DFT results

According to PBEsol+D3(BJ), Al₂Ga₂TeSSe₄ (Pm) has a hole mass (harmonic mean over directions) of 0.518 m_e and an energy of mixing from AlGaSSe2 and AlGaTeSe2 in the R3m structure of 11.03 meV/atom.
According to MS0, In₄P₃As (P3m1) has a hole mass (harmonic mean over directions) of 0.146 m_e.
At the vdW-DF-C09 level, Hf2ZrS4Se2 (P3m1) shows a hole mass (harmonic mean over directions) of 0.292 m_e.
According to r2SCAN meta-GGA, In₂Ga₂SbAs₃ (C2) (remark: doubtful: the gap is so narrow that the bands may be inverted) has a hole mass (harmonic mean over directions) of 0.046 m_e.
At the TASK level, BiAs₃S₂Te₄ (R3m) shows a hole mass (harmonic mean over directions) of 0.242 m_e.
According to N12, CsKPdH₂ (R3m) has a hole mass (harmonic mean over directions) of 2.893 m_e.
At the r2SCAN meta-GGA level, Cs2HgGeSe4 (I-42m) shows a hole mass (harmonic mean over directions) of 0.766 m_e.
According to rVV10, ZrTi2Se3H3I3 (Cm) has a hole mass (harmonic mean over directions) of 1.362 m_e, a shear modulus (Hill average) of 22.21 GPa, a Young's modulus (Hill average) of 56.85 GPa, a highest zone-centre vibration of the computed cell of 1020 cm⁻¹, an energy of mixing from ZrSeHI and TiSeHI in the R3m structure of 8.937 meV/atom and a Poisson's ratio (Hill average) of 0.280.
According to rSCAN, MgZn₂Se₃ (P6₃mc) has a hole mass (harmonic mean over directions) of 0.388 m_e.
At the DFT (PBEsol) level, MgPbSeS (I4₁md) shows a hole mass (harmonic mean over directions) of 0.212 m_e.
At the rVV10 level, Sr₂HfZr₂O₈ (C2/m) shows a hole mass (harmonic mean over directions) of 2.264 m_e.
At the DFT (PBEsol) level, BaPbF2Br2 (P4mm) (remark: doubtful) shows a hole mass (harmonic mean over directions) of 1.686 m_e.
According to r²SCAN+D3(BJ)-ATM, rubidium tellurate (I4̄2m) (remark: doubtful) has a hole mass (harmonic mean over directions) of 9.025 m_e.
At the LDA (VWN) level, YAuOSe (Cmme) (remark: doubtful) shows a hole mass (harmonic mean over directions) of 0.296 m_e.
At the TM level, Cs₂KAt₃ (P3̄m1) shows a hole mass (harmonic mean over directions) of 0.985 m_e.
According to r²SCAN+rVV10, Pb₂SnBr₆ (R3̄m) has a hole mass (harmonic mean over directions) of 2.142 m_e.